Calculated properties

- (110)-oriented tetragonal Nb₂TiCN₂ surface (#107), 6.6 Å thin film: GGA-PBE mean nearest-neighbour distance 2.106 Å, vertical distance between the film's topmost and bottommost nuclei 4.709 Å, minimum interatomic distance 2.017 Å
- SiGe (Pmm2): GFN1-xTB (tight binding) calculated electronic gap between occupied and empty levels 0.103 eV
- PdPb4 (Ccce): GGA-PBEsol calculated E_gap 0.00 eV
- HfTiN2 (C2/m): PET-OMAD-S (machine-learned potential) Voigt–Reuss–Hill shear modulus 150.3 GPa, Hill-averaged Young's modulus 379.1 GPa, Poisson's ratio from the Hill-averaged bulk and shear moduli 0.261, polycrystalline longitudinal sound velocity 6.770 km/s, S-wave velocity of the polycrystalline material 3.851 km/s, Debye temperature ΘD from the average sound velocity 583.6 K